Computed values

1. IrMnCoSi in F-43m: MACE-MPA-0 (machine-learned potential) vL (polycrystal) 5.360 km s⁻¹, S-wave velocity of the polycrystalline material 2.494 km s⁻¹, θD from the mean sound velocity 360.4 K